{"formula": "non-crystalline SiO2-MgO (molar ratio 78:22)", "xc": "r²SCAN+rVV10", "remark": "a learned potential made the glass", "mass density (ρ) [g/cm3]": 2.31}
{"formula": "non-crystalline SiO2-CaO-Y2O3 (molar ratio 76:19.8:4.2)", "xc": "r²SCAN+rVV10", "remark": "a learned potential made the glass", "mass density (ρ) [g/cm3]": 2.707, "Young's modulus E [GPa]": 67.221, "mean coordination of the cations": 4.556, "mean nearest-neighbour bond distance [Å]": 1.886, "energy of formation from the elements [eV/atom]": -3.119}
{"formula": "non-crystalline Al0.72Si0.28O0.82N0.55", "xc": "r²SCAN+rVV10", "remark": "a learned potential made the glass", "mass density (ρ) [g/cm3]": 3.06}
{"formula": "non-crystalline Ga2O3-ZnO (molar ratio 90.5:9.5)", "xc": "r²SCAN+rVV10", "remark": "a learned potential made the glass", "mass density (ρ) [g/cm3]": 5.32}
{"formula": "non-crystalline Si0.64Al0.27Ca0.09O1.23N0.37", "xc": "r²SCAN+rVV10", "remark": "a learned potential made the glass", "mass density (ρ) [g/cm3]": 2.72}
{"formula": "amorphous Sb17Ge10Te73", "xc": "r²SCAN+rVV10", "remark": "a learned potential made the glass", "mass density (ρ) [g/cm3]": 5.731, "Young's modulus E [GPa]": 22.366, "⟨CN⟩": 2.565, "mean nearest-neighbour bond distance [Å]": 2.812, "energy of formation from the elements [eV/atom]": 0.045}
{"formula": "amorphous Si46La26Sr18Ti10 oxide", "xc": "a learned potential", "mass density (ρ) [g/cm3]": 4.033, "atomic number density [atoms/nm³]": 67.611, "average cation CN": 5.533}
{"formula": "non-crystalline W62Zr21N17", "xc": "r2SCAN", "remark": "a learned potential made the glass; some cells are partly ordered", "mass density (ρ) [g/cm3]": 14.1}
{"formula": "non-crystalline Se36As32Ge32", "xc": "r²SCAN+rVV10", "remark": "a learned potential made the glass", "mass density (ρ) [g/cm3]": 4.67}
{"formula": "amorphous Ta57La35Ti8 oxide", "xc": "r²SCAN+rVV10", "remark": "a learned potential made the glass", "mass density (ρ) [g/cm3]": 7.171, "Young's modulus E [GPa]": 88.313, "mean coordination of the cations": 6.418, "mean nearest-neighbour bond distance [Å]": 2.206, "energy of formation from the elements [eV/atom]": -3.346}
{"formula": "non-crystalline SiO2-TiO2 (molar ratio 90:10)", "xc": "a learned potential", "mass density (ρ) [g/cm3]": 2.229, "atomic number density [atoms/nm³]": 64.882, "average cation CN": 4.015}
{"formula": "amorphous Ta26Si11Nb10Te53 oxide", "xc": "r²SCAN+rVV10", "remark": "a learned potential made the glass", "mass density (ρ) [g/cm3]": 5.666, "Young's modulus E [GPa]": 66.873, "mean coordination of the cations": 4.561, "mean nearest-neighbour bond distance [Å]": 1.925, "energy of formation from the elements [eV/atom]": -2.031}
{"formula": "a-Si37.3La2.8O22.2N37.7", "xc": "r²SCAN+rVV10", "remark": "a learned potential made the glass", "mass density (ρ) [g/cm3]": 3.20}
{"formula": "non-crystalline Si0.41Al0.33Ta0.26O1.77N0.13", "xc": "a learned potential", "mass density (ρ) [g/cm3]": 3.876, "atomic number density [atoms/nm³]": 69.328, "average cation CN": 4.353}
{"formula": "non-crystalline Si0.67Zr0.17Al0.09Ca0.07O1.19N0.46", "xc": "r²SCAN+rVV10", "remark": "a learned potential made the glass", "mass density (ρ) [g/cm3]": 3.21}
{"formula": "non-crystalline Al0.46La0.24Y0.19B0.11O0.73N0.51", "xc": "r²SCAN+rVV10", "remark": "a learned potential made the glass", "mass density (ρ) [g/cm3]": 4.461, "Young's modulus E [GPa]": 106.672, "mean coordination of the cations": 4.893, "mean nearest-neighbour bond distance [Å]": 2.152, "energy of formation from the elements [eV/atom]": -2.547}
{"formula": "amorphous Fe59Mn17Ta16Mo8", "xc": "r2SCAN", "remark": "a learned potential made the glass", "mass density (ρ) [g/cm3]": 9.751, "⟨CN⟩": 12.76, "mean nearest-neighbour bond distance [Å]": 2.693, "energy of formation from the elements [eV/atom]": 0.181}
{"formula": "non-crystalline Se53Sb47", "xc": "r²SCAN+rVV10", "remark": "a learned potential made the glass", "mass density (ρ) [g/cm3]": 5.34}
{"formula": "non-crystalline Ta2O5-TiO2-Al2O3 (molar ratio 48.4:41.3:10.3)", "xc": "r²SCAN+rVV10", "remark": "a learned potential made the glass", "mass density (ρ) [g/cm3]": 6.283, "Young's modulus E [GPa]": 92.174, "mean coordination of the cations": 5.321, "mean nearest-neighbour bond distance [Å]": 1.924, "energy of formation from the elements [eV/atom]": -3.095}
{"formula": "non-crystalline S79Sb9Ge6Se6", "xc": "r²SCAN+rVV10", "remark": "a learned potential made the glass", "mass density (ρ) [g/cm3]": 2.755, "Young's modulus E [GPa]": 12.919, "⟨CN⟩": 2.235, "mean nearest-neighbour bond distance [Å]": 2.230, "energy of formation from the elements [eV/atom]": -0.023}
{"formula": "non-crystalline Se65Si35", "xc": "r²SCAN+rVV10", "remark": "a learned potential made the glass", "mass density (ρ) [g/cm3]": 3.271, "Young's modulus E [GPa]": 14.959, "⟨CN⟩": 2.697, "mean nearest-neighbour bond distance [Å]": 2.295, "energy of formation from the elements [eV/atom]": -0.376}
{"formula": "non-crystalline In2O3-ZnO-SnO2 (29 mol% In2O3 and 24.5 mol% SnO2, balance ZnO)", "xc": "r²SCAN+rVV10", "remark": "a learned potential made the glass", "mass density (ρ) [g/cm3]": 6.51}
{"formula": "amorphous W64Si36", "xc": "r2SCAN", "remark": "a learned potential made the glass", "mass density (ρ) [g/cm3]": 14.1}
{"formula": "non-crystalline Al2O3-B2O3-SiO2 (molar ratio 73.3:17.1:9.5)", "xc": "r²SCAN+rVV10", "remark": "a learned potential made the glass", "mass density (ρ) [g/cm3]": 2.988, "Young's modulus E [GPa]": 139.213, "mean coordination of the cations": 4.338, "mean nearest-neighbour bond distance [Å]": 1.749, "energy of formation from the elements [eV/atom]": -3.069}